Within HSE, KSbTe2 [#160] is found to have a formation energy from the elements of -0.56 eV atom⁻¹.
Fe3Co4Sn2 [P-3m1] was studied in PET-OMat-S (machine-learned potential), where its formation energy from the elements equals 0.01 eV atom⁻¹.
Within rev-vdW-DF2, NbReS4 [#160] is found to have a formation energy from the elements of -0.84 eV atom⁻¹.
cobalt diboride [#59] was studied in GGA-PBEsol, where its formation energy from the elements equals -0.16 eV atom⁻¹.
Within PET-OMat-S+D3(BJ) (machine-learned potential), As4S2TeSeCl4 [Cm] (remark: doubtful: it relaxed to a cell whose proportions differ from the given one's by over 8%) is found to have a formation energy from the elements of -0.49 eV atom⁻¹.
Within HSE, RuNiAl2 [#123] is found to have a formation energy from the elements of -0.85 eV atom⁻¹.
Within HSE, Hf3GaC [#63] (remark: doubtful: it includes the strain energy of another functional's geometry) is found to have a formation energy from the elements of -0.77 eV atom⁻¹.
AgAuTl2Te8 [#2] was studied in GGA-PBEsol, where its formation energy from the elements equals -0.02 eV atom⁻¹.
Within r²SCAN, zinc indate [#63] is found to have a formation energy from the elements of -1.65 eV atom⁻¹.
Ga5As2Sb3 [#160] was studied in PET-MAD-S 1.6 (machine-learned potential), where its formation energy from the elements equals -0.29 eV atom⁻¹.
Within SCAN, CaTiPb2O6 [#99] is found to have a formation energy from the elements of -2.22 eV atom⁻¹.
Ti6CdSn [#25] was studied in PET-OMAD-S (machine-learned potential), where its formation energy from the elements equals -0.17 eV atom⁻¹.
nickel monogermanide [#194] was studied in HSE (remark: doubtful: it includes the strain energy of another functional's geometry), where its formation energy from the elements equals -0.28 eV atom⁻¹.
Within GGA-PBEsol, Pd2Ge3Si [#39] is found to have a formation energy from the elements of -0.28 eV atom⁻¹.
Sb3Al5PAs7 [#6] was studied in r²SCAN, where its formation energy from the elements equals -0.21 eV atom⁻¹.
Within r²SCAN, TaRu5Si4 [#123] is found to have a formation energy from the elements of -0.62 eV atom⁻¹.